Computed values

* ordered ZnS0.8Te0.2 (I-4m2), (100) surface, 7.8 Å thick: HSEsol ionization energy 5.6 eV
* ordered H2Mg0.5Cd0.5O2 (C2/m), 2D sheet, 2-layer: PBE+D3(BJ) ionization energy 4.1 eV
* NbSiC2 (P63mc), (11-20) surface, 6.4 Å thick: PBEsol ionization energy 4.2 eV
* B3 zinc oxide, (110) surface, 11.5 Å thick: PBE+D4 ionization energy 6.0 eV; vs experiment: ZnO (P63mc): ionisation energy 7.82 eV (photoemission threshold)
* Sr2PdO3 (Immm), (100) surface, 3.6 Å thick: HSE06@PBE ionization energy 3.0 eV
* indium nitride, slab cut parallel to the (10-10) plane, around 12 Å in thickness: LDA ionization energy 5.5 eV
* WMoS2Se2 (Cm), sheet, 2 layers: LDA (remark: doubtful) ionization energy 5.4 eV
* lead tetrafluoride (I4/mmm), 2D sheet, 2-layer: HSE06@PBE ionization energy 12.1 eV
* Al3Sb2P (I-4m2), (100) surface, 8.5 Å film: HSE06 ionization energy 5.3 eV
* HfSSe (C2/m), 2D sheet, number of layers: 1: PBE+D3(BJ) ionization energy 5.7 eV
* CdH2O2 (P-3m1), 2D sheet, number of layers: 1: LDA ionization energy 4.6 eV
* ordered In0.25Ga0.75Se (P21/m), 2D sheet, number of layers: 1: r²SCAN+D3(BJ) (remark: doubtful) ionization energy 6.0 eV
* ordered Sc0.4In0.4Al0.2N (Imm2), (010) surface, 9.2 Å thick: AM05 ionization energy 4.0 eV
* SiGe (Pmma), (100) surface, 9.9 Å film, hydrogen-capped: vdW-DF-cx ionization energy 4.6 eV
* Ba2LaNbO6 (C2/m), (010) surface, 6.1 Å thick: PBE ionization energy 4.6 eV
* Sc2GaN3 (P-3m1), (10-10) surface, 8.1 Å thick: PBE ionization energy 4.0 eV